Computed values

compound  space group  system  method  remark  result
hydroxylated monoclinic HfO2(-111), with 2.3 terminal OH and 2.3 bridging OH per nm²  -  reaction O-H* + PCl3 → O-PCl2* + HCl (first ligand exchange), 1.31 nm² cell  RPBE//r²SCAN+rVV10  r2SCAN+rVV10 missed its lab check on barriers; the barrier may be largely the molecule's release from another site; the saddle covers only part of the step  activation barrier (from the adsorbed state) 0.73 eV; transition-state energy (relative to the separated reactants) 1.07 eV; overall barrier (largest rise from any state to a later one, desorption included) 1.07 eV
NH/TiN(111) (1 ML, bulk-continuation N sites)  -  surface N atom (bonded to H and 3 Ti, and to In of the adsorbate; 0.1 Å above the adsorbate-free surface's top heavy atom) beside the adsorbed product of the step N-H* + InMe3 → N-InMe2* + CH4, θ = 1.08 nm⁻²  r²SCAN on r²SCAN+rVV10 geometries  an idealized termination; the product may have lower forms  Bader charge of N (ground state) -1.55 e; Bader charge of N (with the core hole, counting its charge) -1.36 e
protolytic ligand exchange Rh(acac)(cod) + H2O2 → Rh(OOH)(cod) + Hacac in the gas phase  -  Hacac: acetylacetone (enol), acac: acetylacetonate, cod: 1,5-cyclooctadiene  ωB97X-D3(BJ)  -  Rh-O distance (reacting bond in the first reactant) 2.05 Å; Rh-O Mayer bond order (reacting bond in the first reactant) 0.70; Hirshfeld charge on the Rh in the first reactant 0.34 e; H-O distance (reacting bond in the second reactant) 0.97 Å; H-O Mayer bond order (reacting bond in the second reactant) 0.98
upper-layer-shifted HfSSe/ZrS2 bilayer, 5/12 of the long diagonal from AbC CbA, with HfSSe on top ordered Se-Hf-S from the bottom  -  site labels read bottom to top with capitals for anions, layers strained to one common lattice, AbC AcB stacking at 1/3  r²SCAN+rVV10  not checked against measurements  energy relative to AbC AcB stacking 7.54 meV per unit cell; interlayer spacing between the facing atomic planes 3.176 Å; electrostatic potential step (vacuum above minus below) 102.3 mV
HF2⁻-induced rupture of the Si–Si bond in the model SiGeSn cluster Si(SiH3)(SnH3)(OH)-SiH3 in water  -  1 M etchant, 3 more waters treated explicitly, associative channel  LC-ωPBE-D3(BJ)/SMD//B3LYP-D4  this method missed its lab check  Gibbs energy barrier at 25 °C (largest rise from the reactants or any minimum reached first) 91.0 kJ/mol; log10 of the Eyring rate per bond in s⁻¹ (25 °C, 1 mol/L of etchant) -3.1
hexagonal La2O3  P-3m1  Si on La's site next to interstitial O, charge +2, spin 1/2, about Cs symmetry, nucleus: Si with 4 O at 1.65 to 1.68 Å, part of the defect, 2.96 Å from the atom with the most spin  r²SCAN on HSE06 geometries  -  net spin on the atom (in its Voronoi cell) -0.002 electrons
gallium monoarsenide  -  silver atom occupying a gallium lattice site (Ag(Ga)), charge -1, spin 1/2, about C1 symmetry, nucleus: As with 3 Ga at 2.40 to 2.44 Å and 1 Ag at 2.51 Å, 4.06 Å from the atom with the most spin  HSE  sensitive to the k-mesh  quadrupole coupling eQVzz/h of ⁷⁵As -66.0 MHz; field-gradient asymmetry η 0.34; net spin on the atom (in its Voronoi cell) 0.094 electrons; net s spin on the atom (in its PAW sphere) 0.003 electrons; net p spin on the atom (in its PAW sphere) 0.051 electrons; net d spin on the atom (in its PAW sphere) 0.001 electrons
low quartz (silicon(IV) oxide)  -  fluorine–tin defect pair (F(O)–Sn(Si)), μ_tot(q = +1) = 0 μB, μ_tot(q = 0) = 1 μB, q = +1 in a metastable atomic configuration  HSE06 + one-dimensional multiphonon theory  it has rearranged away from the named sites; such values missed their lab check badly, and real capture can be far faster  direct multiphonon capture cross-section at 300 K (hole capture at charge 0) 1.7e-22 cm²; direct multiphonon capture cross-section at 150 K (hole capture at charge 0) 4.9e-23 cm²; direct multiphonon capture cross-section at 450 K (hole capture at charge 0) 6.7e-22 cm²; direct multiphonon capture coefficient at 300 K (hole capture at charge 0) 9.9e-16 cm³/s; activation energy of the capture cross-section near 300 K (hole capture at charge 0) 0.07 eV
amorphous In-Zn oxide (In:Zn = 5:1)  -  O atom (bonded to 4 In; 3.58 Å from the defect) at interstitial H (charge +1; as a hydroxyl; nearest metals In at 2.6 Å, In at 2.7 Å, In at 2.8 Å, In at 2.9 Å and In at 3.0 Å)  HSE06 on r²SCAN geometries  such values missed their lab check; a learned potential made the glass  quadrupole coupling C_Q of ¹⁷O 1.91 MHz
a bilayer of boron phosphide on WSSe (S-W-Se from the bottom) sliding from AbA Ba to AbA Cb stacking  -  sites lettered from the bottom, anions in capitals, strained to a common lattice  DFT-LDA  not checked against measurements  peak interlayer shear stress (out of AbA Cb stacking) 582 MPa
elemental silicon  -  indium–nickel defect pair (In(Si)–Ni(i)), charge 0, spin 1/2, about Cs symmetry, nucleus: Si with 3 Si at 2.33 to 2.35 Å, 1 Ni at 2.35 Å and 1 In at 2.68 Å, 2.35 Å from the atom with the most spin, mean of 2 alike  r²SCAN on HSE06 geometries  -  net spin on the atom (in its Voronoi cell) 0.102 electrons
non-crystalline Ta2O5  -  reaction Ta-O + HBr → Ta-Br + H-O of one molecule with one Ta-O bond, at one 1.9 Å bond picked for a low transition state and for a low product, with the attacked Ta bonded to 5 O, and the leaving O to 2 Ta at an angle of 147° to the bond, in the product  r²SCAN+rVV10  a learned potential made the glass; other bonds change too; the attacked bond doesn't fully break  distance from the attacked Ta to the leaving O 2.14 Å; distance from the attacked Ta to the molecule's Br 2.67 Å; distance from the molecule's Br to the transferred H 3.63 Å; distance from the leaving O to the transferred H 0.98 Å
layered hexagonal (held flat) Al0.67Sc0.33N with Si on 4.17% of the cation sites and C on 4.17% of the anion sites  -  stress-free, one quasi-random Al30Sc16Si2C2N46 cell  DFT-LDA  not checked against measurements  energy relative to the wurtzite phase 66.0 meV per formula unit
amorphous In-Ga-Zn oxide (In:Ga:Zn = 3:2:1)  -  Zn atom (bonded to 4 O; 3.36 Å from the defect) at interstitial H (charge +1; as a hydroxyl; nearest metals Ga at 2.2 Å, Ga at 2.4 Å, Zn at 2.5 Å, In at 3.0 Å and In at 3.0 Å)  HSE06 on r²SCAN geometries  such values missed their lab check; a learned potential made the glass  quadrupole coupling C_Q of ⁶⁷Zn -21.1 MHz
a-In-Ga-O (cation ratio In:Ga = 2:1)  -  12 non-hydroxyl O atoms (those within 4 Å of the defect) at interstitial H (charge +1; as a hydroxyl; nearest metals In at 2.5 Å, In at 2.6 Å, Ga at 2.6 Å, In at 3.0 Å and In at 3.3 Å)  r²SCAN  not checked against measurements; a learned potential made the glass; without the cell's charged background, about 0.2 eV higher per unit of positive charge  mean initial-state O 1s binding-energy shift (relative to the same atoms without the defect) 0.10 eV
the aqueous cleavage of the Si-O bond of SiF3-OB(OH)2 (a cluster model of borosilicate glass) by acid hydrolysis with H3O⁺  -  3 further explicit waters, etchant at 1 mol/L, associative path  ωB97M-V/C-PCM//B3LYP-D4  this method missed its lab check; probably too high, as the hydronium must stay beside the bond  log10 of the Eyring rate per bond in s⁻¹ (25 °C, 1 mol/L of etchant) -1.1
wurtzite ZnO with Na on 25% of the cation sites and B on 25% of the cation sites  -  stress-free, one quasi-random Zn24Na12B12O48 cell, single domain  DFT-LDA  not checked against measurements  elastic constant C11 136 GPa; elastic constant C12 80 GPa; elastic constant C13 67 GPa; elastic constant C33 117 GPa; elastic constant C44 27 GPa
4H-carborundum  P63mc, hexagonal  mercury atom occupying a silicon lattice site (Hg(Si)), 4H phase, S = 3/2 center at the Si h site, net charge +1 e, local symmetry close to C_3v  r²SCAN on HSE06 geometries  -  net spin on all the C atoms 2.57 electrons; net spin on all the Hg atoms 0.29 electrons; net spin on all the Si atoms 0.14 electrons
a-Al2O3 (7.2 OH/nm²)  -  band of the Al-O stretch of OH bonded to Al (mixed with the motion of the slab's own bonds; the higher in wavenumber of 2 such; one mode per cell) at the reacting site before the step O-H* + HfCl4 → O-HfCl3* + HCl, supercell cross-section 1.1 nm²  GGA-PBEsol  such values missed their lab check in r2SCAN+rVV10; one small patch, and a learned potential made the glass; other bonds also changed, which the equation doesn't show  harmonic wavenumber 808 cm-1
amorphous GeSe  -  reaction Ge-Se + HCl → Ge-Cl + H-Se of one molecule with one Ge-Se bond, at one 2.4 Å bond picked as typical, with the attacked Ge bonded to 2 Se and 2 Ge, and the leaving Se to 2 Ge at an angle of 96° to the bond  r²SCAN on r²SCAN+rVV10 geometries  not checked against measurements; a learned potential made the glass  energy of the molecule beside the bond before it reacts (relative to the free gas and the empty glass) 0.33 eV
F-43m phase of GaSb with Ge-for-Ga substitution at 6.25% of the Ga positions (doping level 1.1×10²¹ cm⁻³)  -  neutral dopants in a periodic supercell, lattice constants fixed at the undoped r2SCAN+rVV10 values, without SOC  r²SCAN  not checked against measurements; the Fermi level is uncertain; the sampled k-points may miss some valleys  Fermi level above the conduction band edge 0.668 eV
monoclinic zirconium oxide  P21/c, monoclinic  lanthanum–vacancy defect pair (La(Zr)–v(O)), S = 1/2 center of charge +2 and roughly C1 symmetry, on the O site coordinated by 3 Zr at 2.09 Å on average  DD-PBE0 on HSE06 geometries  -  net spin on all the La atoms 0.00 electrons; net spin on all the O atoms 1.04 electrons; net spin on all the Zr atoms -0.04 electrons
reaction Ni(acac)* + H* → Ni* + Hacac* on Al-terminated Ni2Al3(10-11)  -  Hacac: acetylacetone (enol), acac: acetylacetonate  RPBE//rev-vdW-DF2  the barrier may be far too high, as the path may not begin at the reactant's lowest pose; only an estimate, as no saddle converged  activation barrier from the separately adsorbed reactants 2.09 eV
the reaction SiH4* → SiH3* + H* on Ru(0001) precovered with 6.9 Cl per nm²  -  1.02 nm² cell  optB88-vdW//rev-vdW-DF2  the same calculation in rev-vdW-DF2 missed its lab check on clean surfaces' barriers  reverse activation barrier from the separately adsorbed products 0.42 eV